DFT results

MgO (Fm-3m), B on Mg's site next to a vacancy of O, charge +2, spin 1/2, about Cs symmetry, nucleus: O with 6 Mg at 2.06 to 2.17 Å, 3.67 Å from the atom with the most spin, mean of 2 alike / DD-PBE0 on HSE06 geometries / isotropic hyperfine parameter a for ¹⁷O: -16.7 MHz / anisotropic ¹⁷O hyperfine coupling constant b (A∥ = a + 2b): -2.86 MHz / eQV_zz/h at the ¹⁷O nucleus: -0.64 MHz / atomic spin population (Voronoi partitioning): 0.019 electrons
hexagonal lanthana (P-3m1, no. 164), Al–N defect pair (Al_La–N_O), charge 0, spin 1/2, on the O site with 6 La at a mean 2.73 Å, about Cs symmetry, nucleus: O with 4 La at 2.36 to 2.48 Å, 4.75 Å from the atom with the most spin / r2SCAN on HSE06 geometries (remark: this charge is never the stable one; in a test radical the isotropic part was over 25% off the all-electron value) / isotropic hyperfine parameter a for ¹⁷O: -10.2 MHz / anisotropic ¹⁷O hyperfine coupling constant b (A∥ = a + 2b): -3.69 MHz
beta-Ga2O3 (C2/m), Fe on Ga's site next to Mg on Ga's site, charge +1, spin 3/2, on the Ga site with 6 O at a mean 2.00 Å and the Ga site with 6 O at a mean 2.00 Å, about C1 symmetry, nucleus: O with 1 Fe at 1.86 Å and 2 Ga at 1.89 to 1.91 Å, 1.86 Å from the atom with the most spin / DFT-HSE06 (remark: the ground state is unsure) / isotropic hyperfine parameter a for ¹⁷O: -6.61 MHz / anisotropic ¹⁷O hyperfine coupling constant b (A∥ = a + 2b): -4.75 MHz / eQV_zz/h at the ¹⁷O nucleus: 7.20 MHz / nuclear quadrupole coupling asymmetry η: 0.83 / atomic spin population (Voronoi partitioning): 0.038 electrons / s-projected spin magnetization within the atom's PAW sphere: 0.002 electrons
wurtzite ZnO (P63mc), N on O's site next to S on O's site, charge +2, spin 1/2, about C1 symmetry, nucleus: O with 4 Zn at 1.95 to 2.00 Å, 3.85 Å from the atom with the most spin / r2SCAN on HSE06 geometries (remark: in a test radical the isotropic part was over 25% off the all-electron value) / isotropic hyperfine parameter a for ¹⁷O: -15.9 MHz / anisotropic ¹⁷O hyperfine coupling constant b (A∥ = a + 2b): -7.86 MHz
corundum (aluminum oxide), Zn–Cu defect pair (Zn_Al–Cu_i), charge +1, spin 1/2, about C1 symmetry, nucleus: O with 3 Al at 1.84 to 1.96 Å, 1 Cu at 2.09 Å and 1 Zn at 2.11 Å, 2.09 Å from the atom with the most spin / r2SCAN on HSE06 geometries (remark: in a test radical the isotropic part was over 25% off the all-electron value) / isotropic hyperfine parameter a for ¹⁷O: 4.74 MHz / anisotropic ¹⁷O hyperfine coupling constant b (A∥ = a + 2b): -0.53 MHz
monoclinic ZrO2 (P21/c), Pt on Zr's site, charge +1, spin 1/2, about C1 symmetry, nucleus: O with 3 Zr at 2.03 to 2.18 Å, 3.01 Å from the atom with the most spin / r2SCAN on HSE06 geometries (remark: in a test radical the isotropic part was over 25% off the all-electron value) / isotropic hyperfine parameter a for ¹⁷O: -3.10 MHz / anisotropic ¹⁷O hyperfine coupling constant b (A∥ = a + 2b): -3.17 MHz
IGZO (P2/m, no. 10), Re substituting for Ga (Re_Ga), Ga and Zn ordered in rows, charge +1, spin 3/2, about C1 symmetry, nucleus: O with 1 Re at 1.93 Å and 2 Zn at 1.98 to 2.07 Å, 1.93 Å from the atom with the most spin / r2SCAN on HSE06 geometries (remark: in a test radical the isotropic part was over 25% off the all-electron value) / isotropic hyperfine parameter a for ¹⁷O: -15.0 MHz / anisotropic ¹⁷O hyperfine coupling constant b (A∥ = a + 2b): 4.99 MHz
monoclinic HfO2 (P21/c), Ir on Hf's site, charge -2, spin 1/2, about C1 symmetry, nucleus: O with 2 Hf at 1.94 to 1.95 Å, 2.96 Å from the atom with the most spin / DFT-HSE06 (remark: this charge is never the stable one) / isotropic hyperfine parameter a for ¹⁷O: -3.30 MHz / anisotropic ¹⁷O hyperfine coupling constant b (A∥ = a + 2b): -1.52 MHz / eQV_zz/h at the ¹⁷O nucleus: 1.22 MHz / nuclear quadrupole coupling asymmetry η: 0.55 / atomic spin population (Voronoi partitioning): 0.010 electrons / p contribution to the site's PAW-sphere spin magnetisation: 0.006 electrons
low quartz (silicon dioxide), N–Zr defect pair (N_O–Zr_Si), charge +2, spin 1/2, about C1 symmetry, nucleus: O with 2 Si at 1.58 to 1.61 Å, 3.45 Å from the atom with the most spin / PBEsol on HSE06 geometries / isotropic hyperfine parameter a for ¹⁷O: -1.35 MHz / anisotropic ¹⁷O hyperfine coupling constant b (A∥ = a + 2b): -3.78 MHz / eQV_zz/h at the ¹⁷O nucleus: -4.86 MHz / atomic spin population (Voronoi partitioning): 0.021 electrons
ordered Hf0.5Zr0.5O2 (Pc, no. 7), Au substituting for Hf (Au_Hf), polar orthorhombic phase, Hf and Zr in alternate (001) planes, charge -2, spin 1/2, about C1 symmetry, nucleus: O with 2 Zr at 2.10 to 2.30 Å and 2 Hf at 2.15 to 2.23 Å, 4.46 Å from the atom with the most spin / PBEsol on HSE06 geometries / isotropic hyperfine parameter a for ¹⁷O: -3.82 MHz / anisotropic ¹⁷O hyperfine coupling constant b (A∥ = a + 2b): -1.84 MHz / eQV_zz/h at the ¹⁷O nucleus: -1.36 MHz / atomic spin population (Voronoi partitioning): 0.012 electrons
zircon-type hafnium orthosilicate, Si monovacancy (V_Si), charge +2, spin 2, about Cs symmetry, nucleus: O with 1 O at 1.32 Å and 2 Hf at 2.27 to 2.81 Å, 5.44 Å from the atom with the most spin / PBEsol on HSE06 geometries (remark: a lower, rearranged state exists; the state is in doubt) / isotropic hyperfine parameter a for ¹⁷O: -8.85 MHz / anisotropic ¹⁷O hyperfine coupling constant b (A∥ = a + 2b): -16.8 MHz / eQV_zz/h at the ¹⁷O nucleus: -12.2 MHz / atomic spin population (Voronoi partitioning): 0.536 electrons
rutile titania, Mo substituting for Ti (Mo_Ti), charge -1, spin 3/2, about D2h symmetry, nucleus: O with 2 Ti at 1.90 to 1.92 Å and 1 Mo at 2.06 Å, 2.06 Å from the atom with the most spin, mean of 4 alike / PBEsol on HSE06 geometries / isotropic hyperfine parameter a for ¹⁷O: 2.17 MHz / anisotropic ¹⁷O hyperfine coupling constant b (A∥ = a + 2b): 1.15 MHz / eQV_zz/h at the ¹⁷O nucleus: 1.35 MHz / atomic spin population (Voronoi partitioning): 0.062 electrons
tetragonal SrTiO3 (I4/mcm), Rh on Ti's site, charge 0, spin 1/2, about C1 symmetry, nucleus: O with 2 Ti at 1.93 to 1.98 Å and 2 Sr at 2.64 to 2.68 Å, 4.26 Å from the atom with the most spin / DFT-HSE06 (remark: some of the distortion may be the host's own) / isotropic hyperfine parameter a for ¹⁷O: -1.15 MHz / anisotropic ¹⁷O hyperfine coupling constant b (A∥ = a + 2b): -1.14 MHz / eQV_zz/h at the ¹⁷O nucleus: -1.28 MHz / nuclear quadrupole coupling asymmetry η: 0.04 / atomic spin population (Voronoi partitioning): 0.006 electrons / p contribution to the site's PAW-sphere spin magnetisation: 0.005 electrons
C-type yttria, Hf–O defect pair (Hf_Y–O_i), charge 0, spin 1/2, on the Y site with 6 O at a mean 2.28 Å, about C1 symmetry, nucleus: O with 1 O at 2.16 Å, 1 Hf at 2.18 Å and 3 Y at 2.27 to 2.49 Å, 2.16 Å from the atom with the most spin / DFT-HSE06 (remark: this charge is never the stable one) / isotropic hyperfine parameter a for ¹⁷O: -71.4 MHz / anisotropic ¹⁷O hyperfine coupling constant b (A∥ = a + 2b): -56.2 MHz / eQV_zz/h at the ¹⁷O nucleus: -5.04 MHz / nuclear quadrupole coupling asymmetry η: 0.49 / atomic spin population (Voronoi partitioning): 0.348 electrons / s-projected spin magnetization within the atom's PAW sphere: 0.011 electrons
rutile GeO2 (P42/mnm), Al on Ge's site next to Ga on Ge's site, charge -1, spin 1/2, about Cs symmetry, nucleus: O with 3 Ge at 1.89 to 1.90 Å, 2.64 Å from the atom with the most spin, mean of 2 alike / DD-PBE0 on HSE06 geometries / isotropic hyperfine parameter a for ¹⁷O: -3.74 MHz / anisotropic ¹⁷O hyperfine coupling constant b (A∥ = a + 2b): -4.79 MHz / eQV_zz/h at the ¹⁷O nucleus: 7.74 MHz / atomic spin population (Voronoi partitioning): 0.024 electrons
rutile SnO2 (P42/mnm), Ga on Sn's site next to N on O's site, charge -1, spin 1/2, about C2v symmetry, nucleus: O with 3 Sn at 2.05 to 2.07 Å, 3.22 Å from the atom with the most spin, mean of 2 alike / DFT-HSE06 / isotropic hyperfine parameter a for ¹⁷O: 2.43 MHz / anisotropic ¹⁷O hyperfine coupling constant b (A∥ = a + 2b): 0.30 MHz / eQV_zz/h at the ¹⁷O nucleus: 6.36 MHz / nuclear quadrupole coupling asymmetry η: 0.18 / atomic spin population (Voronoi partitioning): -0.003 electrons / p contribution to the site's PAW-sphere spin magnetisation: -0.002 electrons